DFT-PBEsol gives a neutral missing silver atom (VAg) in Sr4Ag (No. 221) (simulation box of 35 atoms) a density of states within about 0.4 eV of the Fermi level of 1.072 states/eV per atom.

PET-OMat-S (machine-learned potential) gives a neutral missing niobium atom (VNb) in Sr2LaNbN4 (No. 31) (32-atom simulation cell, with respect to the elemental phases) a formation energy of 12.28 eV.